First-principles data

- amorphous Te0.36S0.25Se0.25Ge0.14: r2SCAN+rVV10 (remark: a learned potential made the glass; this method failed its lab check; its conductivities tend to be low) thermal conductivity at 100 K from Allen-Feldman theory 0.121 W/m·K, thermal conductivity at 150 K from Allen-Feldman theory 0.127 W/m·K, thermal conductivity at 200 K from Allen-Feldman theory 0.129 W/m·K, thermal conductivity at 250 K from Allen-Feldman theory 0.131 W/m·K, thermal conductivity at 400 K from Allen-Feldman theory 0.132 W/m·K, thermal conductivity at 500 K from Allen-Feldman theory 0.132 W/m·K
- amorphous Hf0.63Si0.2La0.17O1.92: r2SCAN meta-GGA (remark: a learned potential made the glass) zero-frequency dielectric constant 16.833